Calculated properties

Formula & Case & Theory & Remark & Initial-state Ga 1s binding energy relative to the average for gallium in the defect-free film [eV] & Ga 1s BE shift (initial state only, same atom, defective minus pristine) [eV] \\
\hline
amorphous oxide with a metal composition of In:Ga:Zn = 1:2:1 & Ga atom (bonded to 5 O; 2.56 Å from the defect) at an O vacancy (charge 0; the missing O was bonded to 1 In and 3 Ga; nearest metals Ga at 1.4 Å, In at 2.0 Å, Ga at 2.3 Å, Ga at 2.6 Å and Ga at 3.5 Å) & r²SCAN & not checked against measurements; a learned potential made the glass; with the core hole its sign may differ & 0.46 & 0.19 \\
amorphous In-Ga-O with In:Ga = 2:1 & Ga atom (bonded to 4 O; 3.65 Å from the defect) at interstitial H (charge +1; as a hydroxyl; nearest metals In at 2.6 Å, Ga at 2.6 Å, In at 2.7 Å, In at 2.8 Å and In at 3.5 Å) & r²SCAN & not checked against measurements; a learned potential made the glass; without the cell's charged background, about 0.2 eV higher per unit of positive charge; with the core hole its sign may differ & 0.03 & 0.01 \\
amorphous oxide with a metal composition of In:Ga:Zn = 2:3:1 & Ga atom (neighbours O at 1.86, 1.86, 1.91 and 2.11 Å; H at 1.63 Å; nearest metal Zn at 2.97 Å; 1.63 Å from the defect) at an O vacancy holding one H (charge -1; as H on metal; the missing O was bonded to 1 In, 2 Ga and 1 Zn; nearest metals Ga at 1.6 Å, Ga at 1.8 Å, Zn at 2.5 Å, In at 2.8 Å and Ga at 3.3 Å) & r²SCAN & not checked against measurements; a learned potential made the glass; metals trap two of the electrons, and in HSE06 such forms are almost never as stable as charge +1; without the cell's charged background, about 0.2 eV higher per unit of positive charge; with the core hole its sign may differ & -0.42 & -0.42 \\
amorphous Ga-Zn oxide (Ga:Zn = 2:1) & Ga atom (bonded to 4 O; 3.52 Å from the defect) at an O vacancy holding one H (charge -1; as H on metal; the missing O was bonded to 3 Ga; nearest metals Ga at 1.7 Å, Ga at 1.8 Å, Ga at 2.2 Å, Zn at 2.9 Å and Ga at 3.1 Å) & r²SCAN & not checked against measurements; a learned potential made the glass; metals trap two of the electrons; without the cell's charged background, about 0.2 eV higher per unit of positive charge; with the core hole its sign may differ & 0.25 & -0.04 \\
amorphous In-Ga-O with In:Ga = 3:1 & Ga atom (bonded to 4 O; 3.20 Å from the defect) at an O vacancy holding one H (charge -1; as H on metal; the missing O was bonded to 3 In and 1 Ga; nearest metals Ga at 1.7 Å, In at 1.9 Å, In at 2.4 Å, In at 2.5 Å and In at 3.6 Å) & r²SCAN & not checked against measurements; a learned potential made the glass; it may ionize in a larger cell; metals trap two of the electrons, and in HSE06 such forms are almost never as stable as charge +1; without the cell's charged background, about 0.2 eV higher per unit of positive charge; with the core hole its sign may differ & 0.33 & -0.28 \\
amorphous In-Ga oxide (In:Ga = 1:5) & Ga atom (bonded to 4 O; 3.92 Å from the defect) at an O vacancy with one H 2.9 Å away (charge -1; as H on metal; the missing O was bonded to 4 Ga; the metals nearest to the vacant site are Ga at 1.4 Å, Ga at 1.5 Å, Ga at 2.4 Å, Ga at 3.5 Å and Ga at 3.8 Å) & r²SCAN & not checked against measurements; a learned potential made the glass; metals trap two of the electrons, and in HSE06 such forms are almost never as stable as charge +1; without the cell's charged background, about 0.2 eV higher per unit of positive charge; with the core hole its sign may differ & 0.46 & -0.01 \\
amorphous Ga-Zn-O with Ga:Zn = 5:1 & Ga atom (bonded to 4 O; to 5 O without the defect; 1.98 Å from the defect) at an O vacancy (charge +2; the missing O was bonded to 4 Ga; nearest metals Ga at 2.0 Å, Ga at 2.1 Å, Ga at 2.3 Å, Ga at 2.4 Å and Ga at 3.6 Å) & r²SCAN & not checked against measurements; a learned potential made the glass; without the cell's charged background, about 0.2 eV higher per unit of positive charge; with the core hole its sign may differ & 0.28 & 0.43 \\
amorphous oxide with a metal composition of In:Ga:Zn = 1:1:2 & Ga atom (bonded to 4 O and 1 H; to 4 O without the defect; 1.72 Å from the defect) at an O vacancy holding one H (charge -1; as H on metal; the missing O was bonded to 1 In, 1 Ga and 2 Zn; nearest metals In at 1.6 Å, Ga at 1.6 Å, Zn at 2.5 Å, Ga at 2.9 Å and Zn at 2.9 Å) & r²SCAN & not checked against measurements; a learned potential made the glass; metals trap two of the electrons, and in HSE06 such forms are almost never as stable as charge +1; without the cell's charged background, about 0.2 eV higher per unit of positive charge; with the core hole its sign may differ & -0.14 & -0.38 \\
Ga2O3 (amorphous) & Ga atom (bonded to 4 O; 3.67 Å from the defect) at interstitial H (charge +1; as a hydroxyl; nearest metals Ga at 2.3 Å, Ga at 2.6 Å, Ga at 2.7 Å, Ga at 2.7 Å and Ga at 2.9 Å) & r²SCAN & not checked against measurements; a learned potential made the glass; without the cell's charged background, about 0.2 eV higher per unit of positive charge; with the core hole its sign may differ & -0.03 & 0.01 \\
amorphous oxide with a metal composition of In:Ga:Zn = 1:4:1 & Ga atom (neighbours O at 1.89, 1.93, 1.95, 2.01 and 2.28 Å; H at 1.77 Å; nearest metal Ga at 2.97 Å; 1.77 Å from the defect) at interstitial H (charge -1; as H on metal; nearest metals Ga at 1.8 Å, In at 1.9 Å, Ga at 2.2 Å, Ga at 3.2 Å and Ga at 3.3 Å) & r²SCAN & not checked against measurements; a learned potential made the glass; usually not the lowest form at this charge; includes a lasting rearrangement of the glass; without the cell's charged background, about 0.2 eV higher per unit of positive charge; with the core hole its sign may differ & -0.10 & 0.00 \\
amorphous Ga-Zn-O with Ga:Zn = 1:1 & Ga atom (with a share of the trapped electrons; neighbours O at 1.82 and 1.89 Å; nearest metal Ga at 2.43 Å; 1.2 Å from the defect) at an O vacancy (charge 0; the missing O was bonded to 2 Ga and 1 Zn; nearest metals Ga at 1.2 Å, Ga at 1.7 Å, Zn at 2.7 Å, Ga at 3.1 Å and Zn at 3.3 Å) & r²SCAN & not checked against measurements; a learned potential made the glass; with the core hole its sign may differ & 0.55 & 0.13 \\
amorphous In-Ga-O with In:Ga = 1:1 & Ga atom (bonded to 4 O; 3.87 Å from the defect) at interstitial H (charge -1; as H on metal; nearest metals Ga at 1.8 Å, In at 1.9 Å, In at 3.0 Å, In at 3.6 Å and In at 3.7 Å) & r²SCAN & not checked against measurements; a learned potential made the glass; usually not the lowest form at this charge; includes a lasting rearrangement of the glass; without the cell's charged background, about 0.2 eV higher per unit of positive charge; with the core hole its sign may differ & -0.24 & -0.09 \\